DFT results

Within GGA-PBEsol, Se-site Cl (Cl_Se) (site 3 of 4) in PtSSe in P3m1 (1 in 12) (remark: doubtful: the average over energy may be far from the value at the Fermi level itself, and can even change the other way) is found to have an electronic density of states near the Fermi level (within about 0.4 eV) of 0.234 states/eV per atom.
Ta-site Sc (Sc_Ta) in WTaS2Se2 in P3m1 (1 in 4) was studied in rSCAN, where its electronic density of states near the Fermi level (within about 0.4 eV) equals 0.225 states/eV per atom.
O-site N (N_O) (6-fold site) in SRO in I4/mcm (4.17% N) was studied in LDA, where its electronic density of states near the Fermi level (within about 0.4 eV) equals 0.617 states/eV per atom, its spin polarization P close to the Fermi level equals -11.02 %, its cell spin magnetic moment equals 9.463 Bohr magnetons and its maximum local spin moment equals 1.084 Bohr magnetons.
intermetallic Ru3Ir5 in Amm2 was studied in SCAN, where its electronic density of states near the Fermi level (within about 0.4 eV) equals 0.938 states/eV per atom.